Computed values

1. AuNi₂Y₂ (#65), (010) face, half a layer of Au termination above Y: DFT-r2SCAN workfunction 4.0 eV
2. Rh₂NiLa₂ (#64), (001) face, half a layer of La termination above 2 Rh: DFT-r2SCAN workfunction 3.0 eV
3. UCr2Al20 (Fd-3m), (111) surface, ending in U over 3 Al: DFT-r2SCAN workfunction 3.8 eV
4. TlYbS2 (R-3m), (10-14) surface, ending in S over TlYb: DFT-r2SCAN workfunction 5.0 eV
5. sigma-Ta2Al (P42/mnm), (001) surface, ending in half a plane of Ta over Ta6Al5: DFT-r2SCAN workfunction 4.1 eV
6. In₆IrSr (#51), (100) face, half a layer of In termination above In: DFT-r2SCAN workfunction 4.0 eV
7. In₄IrNiBa₂ (#38), (100) face, half a layer of In termination above BaNi: DFT-r2SCAN workfunction 3.3 eV
8. Ga₃NbZr₄ (#140), (100) face, Zr termination above Ga: DFT-r2SCAN workfunction 3.7 eV
9. Sc₄GeTe₃ (#139), (101) face, ScTe termination above Te: DFT-r2SCAN workfunction 3.3 eV
10. In₉Ir₂Ba (#191), (0001) face, half a layer of In termination above BaIr₂In₃: DFT-r2SCAN workfunction 3.7 eV
11. Sr2Au2Bi (Cmmm), (010) surface, ending in half a plane of Bi over Sr: r2SCAN+rVV10 workfunction 4.2 eV
12. YbNaP₂S₆ (#2), (001) face, S termination above S and NaYb: r2SCAN+rVV10 workfunction 5.1 eV